Crystal, Space group, System, Method, Remark, Result
H_i close to the Si(110)–SiO₂ boundary, -, "d = 4.4 Å from interface 1 into the a-SiO₂, q = +1: bonded to 1 O, q = -1: bonded to 1 Si, Fermi level at the valence-band maximum of Si, relative to H₂ molecules", r²SCAN, one site in one model; not checked against measurements, formation energy of the defect with charge q = 0 2.26 eV
the gas-phase ligand exchange RhF6 + AlI3 → RhF5I + AlFI2, -, -, PW6B95-D3(BJ) on a saddle from the learned potential OrbMol-v2, not checked against measurements; DFT didn't confirm this saddle, "transition-state electronic energy relative to the separated reactants (quartet path, step 2 of 2) -441.2 kJ/mol"
alpha-quartz SiO2, P3221, "Bi on Si's site, charge 0, spin 1/2, about C1 symmetry", DD-PBE0 on HSE06 geometries, -, total bismuth spin population 0.23 electrons; total oxygen spin population 0.76 electrons; total silicon spin population 0.01 electrons
isolated W adatom at the A-type step (square microfacet) of Ag(111), -, -, transition-state theory on PBEsol with r2SCAN+rVV10's prefactor, "the same calculation in r2SCAN+rVV10 missed its lab check on barriers; the adatom is metastable, as it's lower once it enters or rearranges the surface", single-path rate of adatom descent at the step via the hopping mechanism at 25 °C 9.7 s⁻¹; single-path rate of adatom descent at the step via the hopping mechanism at 100 °C 1700 s⁻¹; single-path rate of adatom descent at the step via the hopping mechanism at 250 °C 590000 s⁻¹; single-path rate of adatom descent at the step via the hopping mechanism at 400 °C 1.5e+07 s⁻¹